1. MnFeNi2 (space group R3m), (11-20) surface, 7.3 Å film: DFT-PBEsol (remark: doubtful) surface energy per unit area 2.9 J/m^2
2. ordered Hf0.25Zr0.5Ti0.25N(11-20) slab (space group P3m1), 6.2 Å thick: hybrid DFT (HSE06) calculated band gap Eg 0.0 eV